I41/amd Zr9S2(001) on I-42m Cu2HgSiTe4(001) by r2SCAN+rVV10 => shortest interatomic distance across the interface 2.54 Å, dipole-induced potential shift at the interface -0.89 eV